Within PBEsol, an Ag-for-Pt substitution in NiPtTi₂Si₂ (No. 31) (1 out of 4) is found to have a DOS within ~0.4 eV of E_F of 0.531 states/eV per atom. Within LDA, a Co-for-Ti substitution in O3-TiNaO₂ (1 out of 7) is found to have a DOS within ~0.4 eV of E_F of 0.388 states/eV per atom. Within LDA, Ta₂Si (No. 72) ((100) biaxial strain, ε_∥ = -1%) is found to have a DOS within ~0.4 eV of E_F of 0.586 states/eV per atom. Within PBEsol, a neutral N vacancy in InBNSb (R3m) (28-atom cell) is found to have a DOS within ~0.4 eV of E_F of 0.154 states/eV per atom.